| Compound | Case | Method | Remark | Charge state stable throughout the band gap of Si0.75Ge0.25 [e] |
|---|---|---|---|---|
| Si dangling bond (backed by three O) with B in place of the Si near the interface of SiO2 on Si0.75Ge0.25(110) strained to Si | 4.3 Å into the amorphous SiO2 from interface 2 | HSE06 | one site in one model; shallow levels aren't counted | 0.00 |